DFT results

## BiSe2 (space group C2/m)
HSE06 results
density of states effective mass of holes calculated with the HSE06 hybrid functional: 0.61 m₀
Nv*K* for holes (HSE06): 3.1
smallest principal hole effective mass (HSE06): 0.19 m₀
HSE06-calculated hole mass mh along the highest-mass direction: 1.94 m₀
minimum same-k energy spacing between the topmost valence band and the next near the valence band maximum in HSE06: 0.14 eV
assured hole Fermi surface complexity factor (HSE06): 3.1

## orthorhombic VCa3N3 (space group Cmcm, #63)
HSE06 results
density of states effective mass of holes calculated with the HSE06 hybrid functional: 9.90 m₀
Nv*K* for holes (HSE06): 17.7
smallest principal hole effective mass (HSE06): 0.49 m₀
minimum same-k energy spacing between the topmost valence band and the next near the valence band maximum in HSE06: 0.00 eV
assured hole Fermi surface complexity factor (HSE06): 10.2
assured HSE06 hole DOS effective mass: 5.84 m₀

## monoclinic Ga2Ca3N4 (space group C2/c, #15)
HSE06 results
density of states effective mass of holes calculated with the HSE06 hybrid functional: 0.89 m₀
Nv*K* for holes (HSE06): 1.3
smallest principal hole effective mass (HSE06): 0.36 m₀
HSE06-calculated hole mass mh along the highest-mass direction: 1.69 m₀
minimum same-k energy spacing between the topmost valence band and the next near the valence band maximum in HSE06: 0.23 eV
assured hole Fermi surface complexity factor (HSE06): 1.3

## orthorhombic ordered Ga0.25Al0.75N (space group Pmn2_1, #31)
HSE06 with spin-orbit coupling where it matters, at 300 K results
density of states effective mass of holes calculated with the HSE06 hybrid functional: 1.63 m₀